Computed values

DFT (PBEsol) predicts that TiTaAl6 intermetallic (Cmmm) has a cell length a of 5.401 Å, a lattice parameter b of 8.549 Å and a unit cell dimension c of 5.403 Å. DFT (PBE) predicts that copper aluminum titanium oxide (CuAlTi2O6) (R3) has an incompressibility of 186 GPa. PET-OMat-S (machine-learned potential) predicts that the (001) IrCoGeSi surface (P2_1) (t_film = 9.6 Å) has an E_surf of 1.26 J/m^2. DFT (PBEsol) gives a Pb atom occupying an In lattice site (site 1 of 2) in indium gallium aluminum phosphide (In2Ga2AlP5) (Cm) (on 1 of 6 sublattice sites) an energy of substitution of 1.71 eV. r2SCAN meta-GGA gives the (100) facet of strontium lanthanum copper oxide (SrLaCuO4) (I4mm) (t_film = 5.7 Å) a WF of 4.37 eV. PBE0@PBE gives the (001) facet of HZO (HfZrO4) (P2_1) (t_film = 10.4 Å) a calculated lowest direct band-gap energy E_dir of 5.246 eV. MACE-MPA-0 (machine-learned potential) predicts that Sc2AlCu intermetallic (P4/mmm) has a ΔH_mix relative to ScCu (Pm-3m) and ScAl (Pm-3m) of 12.62 meV atom⁻¹. r2SCAN meta-GGA gives the (0001) surface of Sc2O3 (P-3m1) (5.6 Å film) an E_surf of 0.65 J/m^2. DFT (PBEsol) gives the (100) facet of vanadium rhodium cobalt germanide (V2RhCoGe2) (Pmn2_1) (t_film = 7.4 Å) a DOS within ~0.2 eV of EF of 0.980 states/eV per atom. PET-OMat-S (machine-learned potential) gives Br substituting for Te (next to 2 Ag and 4 Sc) in NaAgSc2Te4 (P4/mmm) (1 in 16) an energy of substitution of -0.25 eV. DFT (PBEsol) gives V2WTi intermetallic (Fm-3m) a cell length a of 6.121 Å, a mass per unit volume of 9.662 g/cm³, an avg. NN distance rNN of 2.650 Å and a minimum atomic pair distance r_min of 2.650 Å. DFT-LDA gives a sheet of SnBiSbTe4 (R3m) (thickness 1 layer) (remark: doubtful: it includes the strain energy of another functional's geometry) a ΔHf of -0.15 eV per atom. rev-vdW-DF2 gives a sheet of magnesium tin oxide (MgSn3O4) (I4mm) (2-layer slab) (remark: doubtful) an E_vac − E_CBM of 3.64 eV. DFT (PBEsol) predicts that the (110) surface of zinc-blende CdTe (F-43m) (11.5 Å film) has an avg. NN distance rNN of 2.774 Å, a vertical distance between the film's topmost and bottommost nuclei of 9.592 Å and a minimum atomic pair distance r_min of 2.754 Å. DFT (PBEsol) gives a sheet of thallium indium iodide (TlInI2) (remark: doubtful: it includes the strain energy of another functional's geometry) an alloy formation energy referenced to the corresponding InI and TlI sheets of 0.833 meV atom⁻¹. GFN1-xTB (tight binding) predicts that In4AsP3 (P-43m) has a G_Hill of 22.73 GPa, an E_Hill of 60.90 GPa, a C11 of 83.95 GPa, a C12 of 53.10 GPa, a C44 of 29.47 GPa and a Poisson's ratio from the Hill-averaged bulk and shear moduli of 0.340.